O₈P₂SrTa (space group C2/m), +2% (001) biaxial strain by HSE06 => density of states within about 0.4 eV of the Fermi energy 0.167 states/eV per atom, elastic strain energy 3.308 meV atom⁻¹, mean in-plane normal stress in the tension-positive convention 1.894 GPa